Calculated properties

a mean-field microkinetic model on rev-vdW-DF2 (worse than guessing on published processes) predicts that thermal ALD of Ni2Si on Ni-terminated δ-Ni2Si(100) (axes b < a < c) from NiCp2, then SiH2I2 (doses: 10 Pa for 2 s then 100 Pa for 10 s, with 5 s purges) (remark: this model missed its lab check; the model has no sink for the precursor's carbon, so any that stays limits growth; some by-products' volatility is assumed; saturation is unsure, as dense layers rebuild the surface; by-products leave only because the model's crowding weakens their binding; self-limited growth, off the film's composition, with solid C favoured) has a net growth per cycle of nickel at a deposition temperature of 300 °C of 0.24 atoms/nm² and a net growth per cycle of silicon at a deposition temperature of 300 °C of 0.48 atoms/nm².